Computed values

amorphous Al2O3 film on amorphous In3GaZn2O8, O atom (bonded to 3 Al at 1.77 to 1.94 Å; 2.4 Å from the defect's centre; 4.5 Å into the amorphous Al2O3 from the interface) at an O vacancy (charge +2; 3.3 Å into the amorphous Al2O3 from the interface) in a stack | HSE (remark: one small model of the interface; includes a wider rearrangement of the stack) | net charge on O from ground-state IAO population analysis: -0.89 e
amorphous SiO2 on β-Ga2O3(-201), O atom (bonded to 2 Si at 1.62 Å with an angle of 165°; 5.5 Å from the defect's centre; 4.3 Å into the amorphous SiO2 from the interface) at an O vacancy (charge 0; 1.3 Å into the amorphous SiO2 from the interface) in a stack | HSE (remark: one small model of the interface) | net charge on O from ground-state IAO population analysis: -0.92 e
amorphous HfO2 on amorphous InGaZnO4, O atom (bonded to 2 Zn at 1.87 to 1.92 Å and 1 In at 2.03 Å; 2.5 Å from the defect's centre; 0.4 Å into the amorphous InGaZnO4 from the interface) at an O vacancy (charge +2; 2.4 Å into the amorphous InGaZnO4 from the interface) in a stack | HSE (remark: one small model of the interface; includes a wider rearrangement of the stack; atoms move off their sites) | net charge on O from ground-state IAO population analysis: -1.13 e
amorphous ZrO2 film on amorphous Al2O3, O atom (bonded to 4 Zr at 2.15 to 2.33 Å; 2.3 Å from the defect's centre; 5.9 Å into the amorphous ZrO2 from the interface) at an O vacancy (charge 0; 5.7 Å into the amorphous ZrO2 from the interface) in a stack | HSE (remark: one small model of the interface; includes a wider rearrangement of the stack) | net charge on O from ground-state IAO population analysis: -0.79 e
Al2O3-on-Al0.25Ga0.75N heterostructure with (0001) substrate orientation, O atom (bonded to 3 Al at 1.74 to 1.85 Å; 2.9 Å from the defect's centre; 1.3 Å into the amorphous Al2O3 from the interface at the N face (000-1) of Al0.25Ga0.75N) at an N dangling bond (backed by two Ga and one Al) with S in place of the N (charge 0; 0.6 Å into the Al0.25Ga0.75N from the interface at the N face (000-1) of Al0.25Ga0.75N) in a stack | HSE (remark: one small model of the interface; the glass has partly ordered) | net charge on O from ground-state IAO population analysis: -0.90 e
nitrided SiO2 film on the polar 4H-SiC surfaces, O atom (bonded to 2 Si at 1.63 Å with an angle of 122°; 4.3 Å from the defect's centre; 3.1 Å into the amorphous SiO2 from the interface at the Si face (0001) of 4H-SiC) at an O vacancy (charge 0; 5.4 Å into the amorphous SiO2 from the interface at the C face (000-1) of 4H-SiC) in a stack | HSE (remark: one small model of the interface) | net charge on O from ground-state IAO population analysis: -0.94 e
model 2 of the amorphous SiO2/amorphous InGaZnO4 heterostructure, O atom (bonded to 2 Ga at 1.90 to 1.94 Å, 1 In at 2.17 Å and 1 Zn at 2.28 Å; 2.9 Å from the defect's centre; 1.7 Å into the amorphous InGaZnO4 from the interface) at an O vacancy with added N (charge -1; 2.2 Å into the amorphous InGaZnO4 from the interface) in a stack | HSE (remark: one small model of the interface; includes a wider rearrangement of the stack) | net charge on O from ground-state IAO population analysis: -0.87 e
amorphous Al2O3 on β-Ga2O3(-201), O atom (bonded to 3 Ga at 1.86 to 1.95 Å; 2.5 Å from the defect's centre; 6.0 Å into the β-Ga2O3 from the other interface) at an O vacancy (charge 0; 6.0 Å into the β-Ga2O3 from the interface) in a stack | HSE (remark: one small model of the interface; the glass has partly ordered) | net charge on O from ground-state IAO population analysis: -0.76 e
non-crystalline HfO2 on top of a single WSe2 monolayer, O atom (bonded to 3 Hf at 1.99 to 2.17 Å; 0.2 Å from the defect's centre; 6.2 Å into the amorphous HfO2 from the interface) at an O vacancy (charge +2; 6.4 Å into the amorphous HfO2 from the interface) in a stack | HSE06 on HSE06+D3(BJ) geometries (remark: one small model of the interface; includes a wider rearrangement of the stack; an unsure alignment; atoms move off their sites; the defect has rebonded away from its first site) | net charge on O from ground-state IAO population analysis: -0.77 e
amorphous Hf0.5Zr0.5O2 film on amorphous SiO2, O atom (bonded to 2 Hf at 2.04 to 2.21 Å and 1 Zr at 2.06 Å; 5.1 Å from the defect's centre; 2.8 Å into the amorphous Hf0.5Zr0.5O2 from the interface) at an O vacancy (charge -2; 5.6 Å into the amorphous Hf0.5Zr0.5O2 from the interface) in a stack | HSE (remark: one small model of the interface; includes a wider rearrangement of the stack) | net charge on O from ground-state IAO population analysis: -0.80 e
amorphous HfO2 on amorphous In3GaZn2O8, O atom (bonded to 1 Zn at 2.01 Å and 3 In at 2.15 to 2.27 Å; 1.5 Å from the defect's centre; 3.4 Å into the amorphous In3GaZn2O8 from the interface) at an O vacancy (charge 0; 4.0 Å into the amorphous In3GaZn2O8 from the interface) in a stack | HSE (remark: one small model of the interface; includes a wider rearrangement of the stack; atoms move off their sites; the defect has rebonded away from its first site) | net charge on O from ground-state IAO population analysis: -0.94 e
amorphous Al2O3 film on amorphous InGaZn4O7, O atom (bonded to 3 Al at 1.73 to 1.86 Å; 2.7 Å from the defect's centre; 4.4 Å into the amorphous Al2O3 from the interface) at an O vacancy with added H (charge +3; 2.6 Å into the amorphous Al2O3 from the interface) in a stack | HSE (remark: one small model of the interface; includes a wider rearrangement of the stack; atoms move off their sites; the passivant doesn't stay bonded at the defect) | net charge on O from ground-state IAO population analysis: -0.90 e
HfO2/SiO2/(001) Si heterostructure, O atom (bonded to 1 Si at 1.62 Å and 1 Al at 1.70 Å with an angle of 136°; bonded to the added Al; at the Si/SiO2 interface at the channel's upper face) at a Si dangling bond (backed by two Si and one O) with Al in place of the Si (charge 0; 0.7 Å into the Si from the Si/SiO2 interface at the channel's upper face) in a stack | HSE (remark: one small model of the interface) | net charge on O from ground-state IAO population analysis: -0.92 e
HfO2/Ge(001) stack, O atom (bonded to 2 Hf at 1.95 to 2.01 Å with an angle of 166°; 3.6 Å from the defect's centre; 2.5 Å into the amorphous HfO2 from the interface) at a Ge dangling bond (backed by two Ge and one O) with added Cl (charge 0; 0.1 Å into the amorphous HfO2 from the interface) in a stack | HSE (remark: one small model of the interface) | net charge on O from ground-state IAO population analysis: -0.80 e
Hf0.5Zr0.5O2/SiO2/(001) Si heterostructure, O atom (bonded to 2 Si at 1.63 to 1.65 Å with an angle of 166°; 4.7 Å from the defect's centre; 2.6 Å into the amorphous SiO2 from the Si/SiO2 interface at the channel's lower face) at an O vacancy (charge 0; 0.9 Å into the amorphous Hf0.5Zr0.5O2 from the SiO2/Hf0.5Zr0.5O2 interface nearest the channel's lower face) in a stack | HSE (remark: one small model of the interface) | net charge on O from ground-state IAO population analysis: -0.92 e
SiO2 film on the Si(001) substrate in model 2, O atom (bonded to 2 Si at 1.62 Å with an angle of 132°; 3.2 Å from the defect's centre; 4.8 Å into the amorphous SiO2 from the other interface) at interstitial H (charge -1; 3.8 Å into the amorphous SiO2 from the interface) in a stack | HSE (remark: one small model of the interface) | net charge on O from ground-state IAO population analysis: -0.92 e